Within DFT-PBEsol, Zr3TiCo4Ge4 (Pm) (+2.4% uniaxial strain along [100], other dimensions held) is found to have a computed band gap Eg of 0.00 eV.
W4Mo3 (R-3m) was studied in DFT-HSE06, where its computed band gap Eg equals 0.00 eV.
Within vdW-DF-cx, orthorhombic GeBi2S2Te2 (Imm2) is found to have a computed band gap Eg of 0.00 eV.
Within DFT-HSE06, tetragonal CaNiO2 (P4/mmm) (remark: doubtful) is found to have a computed band gap Eg of 1.61 eV.
Sc9Al3N2 (P-3m1) was studied in DFT-HSE06, where its computed band gap Eg equals 0.00 eV.
La3Pd2Ge4 (C2/m) (-0.5% uniaxial strain along [010]) was studied in DFT-PBEsol, where its computed band gap Eg equals 0.00 eV.
Within DFT-r2SCAN, monoclinic Na4GaCl5 (C2/m) is found to have a computed band gap Eg of 4.00 eV.
tetragonal TaTi (P4/nmm) (biaxial ε∥ = +3%, (100) plane) was studied in DFT-PBEsol, where its computed band gap Eg equals 0.00 eV.